Calculated properties

Q: What does r2SCAN+rVV10 give for an isolated slab with 5 metal-atom layers built from bulk P21/c Hf0.5Zr0.5O2 in the (-111) orientation (Hf and Zr on alternating planes, each surface covered with 1 HF per 44 Å² cell) (remark: not checked against measurements; sensitive to the arrangement of H)?
A: The change from the bulk in the spacing between cation layers 1 and 2 (counted from the face with the higher vacuum level) is -0.8 %, the change from the bulk in the spacing between cation layers 2 and 3 (counted from the face with the higher vacuum level) is -0.1 %, the change from the bulk in the spacing between cation layers 3 and 4 (counted from the face with the higher vacuum level) is -0.1 % and the change from the bulk in the spacing between cation layers 4 and 5 (counted from the face with the higher vacuum level) is -0.5 %.

Q: What does r²SCAN give for a Ga atom (bonded to 5 O; to 4 O without the defect; 2.49 Å from the defect) at interstitial H (charge +1; as a hydroxyl; nearest metals Ga at 2.4 Å, Ga at 2.5 Å, Ga at 2.5 Å, Ga at 2.7 Å and Ga at 2.8 Å) in a-Ga2O3 (remark: not checked against measurements; a learned potential made the glass; without the cell's charged background, about 0.2 eV higher per unit of positive charge; with the core hole its sign may differ)?
A: The initial-state Ga 1s binding-energy shift (relative to its element's mean in the defect-free film) is -0.26 eV and the initial-state Ga 1s binding-energy shift (relative to the same atom without the defect) is -0.16 eV.

Task: estimate the GGA-PBEsol result for wz-Al0.83Sc0.17N with O impurities on 6.25% of anion lattice sites, compensated by vacancies on 2.08% of cation lattice sites (stress-free, Al39Sc8N45O3 SQS supercell, one configuration) (remark: not checked against measurements).
Answer: lattice constant a 3.189 Å and lattice constant c 4.977 Å

Q: What does HSE06 give for Zn at the Al position (Zn_Al) in InAl7N8 in Cm, #8 (atomically ordered alloy, substitution at the 4b Wyckoff site, 4 neighbouring N atoms, average site–N distance 1.90 Å) (remark: not checked against measurements)?
A: The emission width at 300 K (electron capture at charge 0) is 0.46 eV.